First-principles data

Compound; Space group; System; Functional; Remark; Zirconium-91 principal hyperfine coupling (smallest in magnitude) [MHz]; ⁹¹Zr hyperfine interaction tensor eigenvalue of second-largest magnitude [MHz]; A(⁹¹Zr) principal value (largest in magnitude) [MHz]
monoclinic zirconium oxide; No. 14; lanthanum dopant on a zirconium site (La_Zr), charge 0, spin 1/2, about C1 symmetry, nucleus: Zr with 7 O at 2.03 to 2.33 Å, 3.93 Å from the atom with the most spin; HSE; "a lower, rearranged state exists; the isotropic part is numerically unsure by about 3 MHz; the isotropic part lacks core polarization"; -2.36; -2.46; -13.6